Calculated properties

| crystal | symmetry | case | theory | result |
|---|---|---|---|---|
| TiSi2NbC4 | P3m1 | neutral vacant Nb site (Va_{Nb}), 32 atoms per supercell | SOGGA | density of states within about 0.4 eV of the Fermi level 0.193 states/eV per atom |
| Rh2Co12NiPt | I4/mmm | - | r2SCAN meta-GGA | density of states within about 0.4 eV of the Fermi level 0.846 states/eV per atom; spin polarisation near the Fermi level -67.44 %; largest spin moment on one atom 2.016 μB |